Relaxed structures from a DFT study of the aqueous equilibrium [Sr(NO3)(H2O)8]⁺ ⇌ [Sr(NO3)(OH)(H2O)6] + H2O + H⁺; ligand, in any protonation state: nitrate

They can include metastable forms and fragments. Learned potentials proposed many of the starting structures.

A dissolved species (13 H, 1 N, 10 O and 1 Sr atoms, singlet), relaxed in B3LYP-D4 in a continuum of water:
25
pbc="F F F"
Sr 0.155 -0.117 0.019
O 2.697 0.278 0.122
N 3.725 -0.416 -0.111
O 3.622 -1.478 -0.768
O 4.828 -0.041 0.311
O 0.168 2.448 0.633
O 0.744 -2.124 1.492
O -2.271 -0.868 -0.706
O -2.304 1.69 0.013
O -1.428 0.298 2.099
O 1.041 -1.786 -1.724
O -0.628 1.368 -2.024
H 2.011 -1.781 -1.56
H -0.823 2.451 0.499
H 0.313 2.721 1.551
H 0.531 -2.197 2.435
H 1.531 -2.676 1.363
H -2.775 -1.466 -0.134
H -2.574 0.056 -0.469
H -3.081 2.265 0.004
H -1.984 0.875 1.5
H -2.015 -0.41 2.404
H 0.933 -1.668 -2.68
H -1.41 1.646 -1.464
H -1.004 0.935 -2.805

A dissolved species (11 H, 1 N, 9 O and 1 Sr atoms, singlet), relaxed in B3LYP-D4 in a continuum of water:
22
pbc="F F F"
Sr -0.098 -0.028 0.273
O 0.642 1.359 -1.775
N 1.477 1.182 -2.703
O 1.897 0.027 -2.949
O 1.874 2.151 -3.367
O -0.071 1.038 2.709
O 0.5 -1.852 -1.46
O -2.584 0.024 -0.659
O -1.661 1.892 0.865
O -0.654 -2.115 1.635
O 2.446 0.06 0.583
H -0.788 1.555 2.219
H -0.171 -2.354 -1.947
H -1.62 2.805 0.547
H 2.923 -0.13 1.405
H -3.309 -0.5 -0.288
H -1.058 -2.125 2.517
H 3.075 -0.137 -0.129
H 0.994 -1.338 -2.139
H -0.8 -3.004 1.276
H -0.5 0.635 3.478
H -2.512 0.857 -0.091

A dissolved species (9 H, 1 N, 8 O and 1 Sr atoms, singlet), relaxed in B3LYP-D4 in a continuum of water:
19
pbc="F F F"
Sr -0.178 0.02 0.012
O -2.665 0.739 -0.585
N -2.709 0.235 -1.743
O -1.676 -0.354 -2.164
O -3.725 0.316 -2.434
O 1.692 -0.525 -1.809
O 1.973 0.604 1.49
O 1.348 1.813 -0.723
O -1.208 0.651 2.254
O -0.22 -2.455 0.605
H 1.829 0.45 -1.62
H 2.53 -0.96 -1.594
H 2.028 1.254 0.729
H 2.786 0.078 1.452
H 1.328 2.726 -1.038
H -0.754 0.681 3.11
H -2.154 0.724 2.458
H 0.256 -3.163 0.144
H -0.481 -2.834 1.459

A dissolved species (11 H, 1 N, 9 O and 1 Sr atoms, singlet), relaxed in B3LYP-D4 in a continuum of water:
22
pbc="F F F"
Sr 0.149 0.228 -0.276
O -2.27 -0.639 0.13
N -2.88 -1.175 1.093
O -2.469 -1 2.264
O -3.886 -1.868 0.877
O 0.427 2.947 -0.102
O 0.409 -1.531 -2.145
O 2.699 0.524 -0.352
O -0.237 0.635 2.259
O 0.715 -2.027 0.898
O -0.669 1.7 -2.041
H 0.397 -1.327 -3.092
H -0.402 1.526 2.602
H 0.915 -2.103 1.843
H 3.354 -0.174 -0.505
H 1.258 3.379 -0.347
H -1.514 1.919 -2.453
H 3.165 1.357 -0.523
H -0.042 2.715 -0.974
H 0.83 -2.402 -2.075
H -1.062 0.126 2.432
H 1.115 -2.809 0.488

A dissolved species with 12 outer waters (35 H, 1 N, 21 O and 1 Sr atoms, singlet), relaxed in B3LYP-D4 in a continuum of water:
58
pbc="F F F"
Sr -0.718 -0.468 -1.105
O -3.383 0.083 -1.407
N -3.776 -1.104 -1.305
O -2.893 -2.014 -1.252
O -4.974 -1.388 -1.255
O -0.651 2.292 -1.218
O 0.299 -2.312 -2.647
O 1.786 0.149 -0.752
O -1.385 0.346 1.3
O 0.14 -2.286 0.608
O -0.379 0.791 -3.28
H 0.896 -1.839 -3.282
H -2.09 1.035 1.414
H 1.011 -2.072 1.008
H 2.149 -0.324 0.033
H 0.204 2.603 -0.855
H -1.076 0.91 -3.94
H 1.788 1.098 -0.482
H -0.485 1.923 -2.149
H 0.82 -3.041 -2.28
H -1.662 -0.412 1.857
H 0.147 -3.234 0.331
O -2.936 -4.093 0.647
H -2.676 -3.524 1.403
H -3.091 -3.447 -0.072
O -3.336 2.213 1.578
H -3.233 2.803 0.787
H -3.18 2.786 2.344
O 1.753 2.783 0.147
H 1.666 2.4 1.049
H 2.711 2.866 -0.071
O 2.35 -1.023 1.669
H 3.205 -1.19 2.091
H 1.967 -0.213 2.095
O -0.401 -4.834 -0.191
H -0.071 -5.577 0.336
H -1.332 -4.692 0.115
O -2.927 3.615 -0.716
H -2.747 4.561 -0.619
H -2.052 3.201 -0.945
O 1.594 -0.567 -4.294
H 2.398 -0.21 -3.872
H 0.84 0.03 -3.954
O 0.746 2.071 4.992
H 0.353 1.384 5.554
H 0.142 2.826 5.077
O 3.748 0.572 -2.587
H 3.071 0.298 -1.918
H 4.454 -0.089 -2.519
O -1.842 -2.183 2.446
H -1.572 -2.394 3.352
H -1.03 -2.297 1.888
O 4.302 2.811 -0.936
H 5.051 2.586 -0.363
H 4.211 2.042 -1.545
O 1.041 1.246 2.364
H 0.903 1.537 3.295
H 0.153 0.972 2.03

A dissolved species with 12 outer waters (37 H, 1 N, 22 O and 1 Sr atoms, singlet), relaxed in B3LYP-D4 in a continuum of water:
61
pbc="F F F"
Sr -0.032 0.435 -0.386
O 1.821 1.294 1.385
N 2.813 1.182 0.634
O 2.609 0.909 -0.584
O 3.966 1.326 1.064
O -0.449 3.082 0.022
O 0.704 -1.588 0.995
O -2.42 -0.589 -1.088
O -2.793 1.962 -0.624
O -1.741 0.876 1.579
O 0.464 -1.373 -2.193
O -0.91 1.673 -2.542
H 1.384 -1.665 -2.422
H -1.413 2.91 -0.171
H -0.406 3.253 0.981
H 0.578 -1.586 1.973
H 0.326 -2.424 0.655
H -2.739 -1.229 -0.408
H -2.82 0.313 -0.906
H -3.634 2.432 -0.706
H -2.399 1.277 0.947
H -2.151 0.116 2.05
H 0.03 -1.133 -3.043
H -1.771 1.881 -2.086
H -1.083 1.029 -3.263
O -2.343 -1.396 3.005
H -1.424 -1.439 3.372
H -2.941 -1.441 3.767
O -0.463 2.77 3.005
H -1.078 3.305 3.528
H -1.021 2.072 2.573
O 4.594 -0.098 -2.248
H 4.005 0.34 -1.595
H 5.402 -0.309 -1.757
O 2.968 -2.229 -2.819
H 3.619 -1.514 -2.609
H 3.218 -2.974 -2.252
O -0.536 -3.466 -0.669
H -0.218 -4.335 -0.955
H -0.232 -2.822 -1.353
O 3.799 1.432 3.943
H 3.899 1.392 2.97
H 4.36 0.716 4.279
O 1.092 1.04 4.566
H 2.039 1.182 4.331
H 0.587 1.702 4.038
O 1.194 3.408 -3.029
H 0.415 2.823 -2.888
H 1.405 3.311 -3.969
O 0.281 -1.372 3.705
H 0.644 -2.038 4.308
H 0.604 -0.487 4.042
O -2.913 -2.679 0.611
H -2.673 -2.326 1.497
H -2.09 -3.068 0.244
O -3.261 -1.623 -3.439
H -3.029 -1.239 -2.551
H -4.102 -1.208 -3.684
O -1.015 -0.436 -4.339
H -0.836 -0.461 -5.291
H -1.882 -0.897 -4.198
